Within DFT (LDA), ZnCdMg₆Se₈ in Cmmm, No. 65 (+1% biaxial strain in the (100) plane, other dimensions held) is found to have a strain energy of 1.924 meV/atom and a mean in-plane stress (negative in compression) of 1.651 GPa. Within DFT-PBEsol, Zr₂CN in P4/mmm, No. 123 (on the lattice of Ti2CN) is found to have a minimum optical phonon frequency ω_min at the Γ point (imaginary modes negative) of 265.4 cm-1. Within Stillinger-Weber (force field), ZnCd₅Te₆ in R3, No. 146 is found to have a cell volume per atom of 33.0 Å^3/atom. Within GW (G₀W₀@PBE), AlGaN₂ in P3m1, No. 156 is found to have a calculated E_gap of 4.11 eV. Within PET-OMAD-S (machine-learned potential), Al₂Ga₃Sb₄As in R3m, No. 160 is found to have an incompressibility of 51 GPa. As measured, Se (P3221) has a bulk modulus of 8.3 GPa (298 K). Within r²SCAN+D3(BJ), trigonal selenium in P3₂21, No. 154 is found to have an incompressibility of 19 GPa. In experiments on unstrained LaAlO3 (perovskite), the band gap is 5.6 eV (d-state bandgap). Within HSE06@PBE, cubic lanthanum aluminum oxide in Pm3̄m, No. 221 (+3% biaxial strain in the (110) plane) is found to have a calculated E_gap of 4.77 eV. Within rSCAN, a free-standing 2D crystal of W₂SSe₃ (remark: doubtful) is found to have an ionization potential (IP) of 5.63 eV. CaTlF₃ in Pm3̄m, No. 221 (on the lattice of CsCaF3) was studied in GW (G₀W₀@PBE), where its calculated direct band gap equals 7.032 eV. Within GW (G₀W₀@PBE), Ga₃InSeS₃ in P3m1, No. 156 (-3% uniaxial strain along [0001]) is found to have a calculated E_gap of 1.78 eV. Within DFT-r2SCAN, BiTl in Pm3̄m, No. 221 (at 0.5 GPa) is found to have a cell volume per atom of 30.6 Å^3/atom. orthorhombic cesium lead tribromide (+2% uniaxial strain along [100], other dimensions held) was studied in HSEsol, where its calculated E_gap equals 3.67 eV. Within DFT-PBE, NiIrSi₂ in Pmn2₁, No. 31 is found to have a lattice constant a of 3.478 Å, a lattice parameter b of 5.266 Å, a c of 5.925 Å, a D_calc of 9.399 g/cc and a mean distance to the closest neighbouring atom of 2.370 Å. PbRuSr₂O₆ in I4/m, No. 87 was studied in MACE-MPA-0 (machine-learned potential), where its E_f equals -1.88 eV/atom. Within MACE-MPA-0 (machine-learned potential), Ir₃PtGeSi₃ in Pm, No. 6 (+2.4% uniaxial strain along [010]) is found to have a strain energy of 3.463 meV/atom and a σ (uniaxial, tension positive) of 3.101 GPa. Within PBE+D3(BJ), Ga3AlN2Sb2 in Pmm2 is found to have a density of states N(E) averaged over approximately EF ± 0.2 eV of 0.317 states/eV per atom. CuZrSi₂ in P4/nmm, No. 129 (-2% biaxial strain in the (001) plane) was studied in DFT-PBE, where its density of states N(E) averaged over approximately EF ± 0.2 eV equals 0.388 states/eV per atom, its strain energy equals 9.281 meV/atom and its mean in-plane stress (negative in compression) equals -4.823 GPa. Al₂GaPAs₂ in P3m1, No. 156 (-0.75% uniaxial strain along [0001]) was studied in DFT-r2SCAN, where its cell volume per atom equals 21.9 Å^3/atom. When GaP0.5As0.5 (alloy, F-43m) is measured, the band gap is 2.05 eV. Within B3PW91, CuAu-ordered Ga₂PAs in P4̄m2, No. 115 is found to have a calculated E_gap of 1.88 eV. Within SCAN, Zn₂MnLa in P4/mmm, No. 123 (-3% uniaxial strain along [100]) is found to have a magnetic moment per atom of 0.96 μ_B/atom. Within DFT (LDA), Pt2CdSe3 in P-3m1 is found to have a density of states N(E) averaged over approximately EF ± 0.4 eV of 0.158 states/eV per atom. Within DFT-PBEsol, AlGaIn₂O₆ in P6̄m2, No. 187 (+1.6% uniaxial strain along [0001]) is found to have a strain energy of 1.790 meV/atom and a σ (uniaxial, tension positive) of 3.416 GPa. Pd3Sn in Pmmn was studied in DFT (LDA) (remark: doubtful: it includes the strain energy of another functional's geometry), where its E_f equals -0.51 eV/atom. Co₆WTa in P6̄m2, No. 187 (+2% biaxial strain in the (10-10) plane, other dimensions held) was studied in MACE-MPA-0 (machine-learned potential), where its strain energy equals 16.01 meV/atom and its mean in-plane stress (negative in compression) equals 10.21 GPa.